First-principles data

Compound & Space group & Case & Functional & Remark & Result \\
\hline
hydroxylated m-HfO$_2$($\bar{1}$11) slab with 2.3 singly coordinated and 2.3 bridge-bonded OH groups per nm² of surface & - & C atom (in C13H17Hf; bonded to H, 2 C and Hf; one of 8 alike) of the adsorbed product of the step O-H* + Hf(MeCp)2Me(OMe) → O-Hf(MeCp)2Me* + MeOH, θ = 0.76 nm⁻² & r²SCAN ΔSCF on r²SCAN+rVV10 geometries & its lab check passed, but had no case like this; the product may have lower forms & C 1s XPS binding energy referred to the vacuum level of the surface before adsorption and calibrated to a single measured peak 289.50 eV \\
bare Ru(0001) & - & reaction [C4H9S]* + Hf(MeCp)2Me(OMe) → Me* + [C4H9S]Hf(MeCp)2(OMe) (Hf(MeCp)2Me(OMe) = methoxo(methyl)bis(methylcyclopentadienyl)hafnium) at a full inhibitor layer of butanethiol (bound by BuSH → C4H9S* + ½ H2; 5.7 per nm²), less one molecule per cell,, 1.57 nm² cell, gas at 10 Pa & transition-state theory on rev-vdW-DF2//r²SCAN+rVV10 & not checked against measurements; from a constrained structure, not a true saddle; the final products' energy is unknown; with estimated vibrations & base-10 logarithm of the per-site net rate in s⁻¹ at 150 °C, assuming no competing reactions -44.4; base-10 logarithm of the per-site net rate in s⁻¹ at 250 °C, assuming no competing reactions -36.7; base-10 logarithm of the per-site net rate in s⁻¹ at 350 °C, assuming no competing reactions -31.5 \\
CCHCHC(C)O adsorbed on Rh(211) & - & - & rev-vdW-DF2 & - & net charge of the adsorbed species by Bader analysis -0.99 e; ΔΦ upon adsorption (1 adsorbate per 1.07 nm²) -0.16 eV; highest harmonic wavenumber of the adsorbate 3059 1/cm \\
MoF$_6$ adsorbed on a bare amorphous InGaZnO$_4$ slab & - & coverage 0.86 × 10¹⁴ cm⁻², molecular state & r²SCAN+rVV10 & partly dissociated, with a bond stretched by over 18%; one small patch, and a learned potential made the glass; a bond of the surface opens & net charge of the adsorbed species by Bader partitioning -0.58 e; ΔE$_{vac}$ on adsorption 0.39 eV \\
gas-phase reaction CF3OCHF2⁻ (weakly bound complex) → CHF2OCF2⁻ + F & - & parent molecule: difluoromethyl trifluoromethyl ether & ωB97M-V//ωB97X-D3(BJ) & not checked against measurements & fragmentation energy at 0 K 3.75 eV \\
wurtzite AlN with 4.17% B on the cation sublattice & - & (0001) film, -2% biaxial strain, one Al$_{46}$B$_2$N$_{48}$ SQS & GGA-PBEsol & the same calculation in r2SCAN+rVV10 missed its lab check & ε∞ (E ⊥ c) 4.53; ε∞ (E ∥ c) 4.81 \\
gas-phase reaction [Al(iBu)3]2 → 2 Al(iBu)3 & - & - & r²SCAN-D4//PBE0-D3(BJ) & - & enthalpy of dissociation at 298 K 72.7 kJ/mol \\
surface reaction H$_2$O(ads) + I(ads) → HI(ads) + OH(ads) on Mo(321) & - & - & RPBE//rev-vdW-DF2 & - & ΔE‡ from the separately adsorbed reactants 1.11 eV \\
the gas-phase reaction TeMe(NHMe) → TeMe + NHMe & - & - & a collision-limit estimate on ωB97M(2)//PBE0-D3(BJ) & not checked against measurements; spin-orbit coupling is treated only roughly & log10 k$_∞$ (s⁻¹), upper bound, 200 °C -3.8; log10 k$_∞$ (s⁻¹), upper bound, 300 °C 0.0; log10 k$_∞$ (s⁻¹), upper bound, 400 °C 2.7 \\
cubic strontium titanate & Pm$\bar{3}$m & point defect Mg$_{i}$ & DD-RSH-CAM & a lower state may be missing; a further charge may be stable; this method missed its lab check & max. stable charge state q 2 e; lowest stable charge state 0.00 e \\
bulk Ge (Fd-3m) containing Bi_Ge defects at a site fraction of 1.56% (6.8×10²⁰ cm⁻³) & - & periodically repeated neutral dopants, lattice constants fixed at the undoped r2SCAN values, no SOC, L-point conduction band edge & LAK on r²SCAN geometries & the same calculation in HSE06 missed its lab check & Burstein–Moss shift of the undoped host at the same electron concentration in the rigid-band approximation 0.370 eV; electron effective mass from the plasma frequency (undoped host, rigid bands, same n) 0.180 m_0; unscreened ħω_p (undoped host, rigid bands, same electron concentration) 2.29 eV \\
gas-phase silylation Ti(N(CH3)2)3Cp + SiH4 → Ti(N(CH3)2)3(SiH3) + CpH & - & - & transition-state theory with Eckart tunneling on PW6B95-D3(BJ)//ωB97X-D3(BJ) & not checked against measurements & log10 of the bimolecular rate constant in cm³/(molecule·s) at 100 °C (high-pressure limit) -46.0; log10 of the bimolecular rate constant in cm³/(molecule·s) at 200 °C (high-pressure limit) -39.2; log10 of the bimolecular rate constant in cm³/(molecule·s) at 300 °C (high-pressure limit) -34.7; log10 of the bimolecular rate constant in cm³/(molecule·s) at 400 °C (high-pressure limit) -31.5 \\